Simulation summary

A (110) film of NaCl (about 8 Å thick, with K for the outermost Na) was studied in PBE+rVV10L, where its EA equals 1.33 eV. Within r2SCAN, the (112̄0) face of PbSiGe₂ in P3m1 (film 10.4 angstroms in thickness) is found to have an EA of 4.43 eV.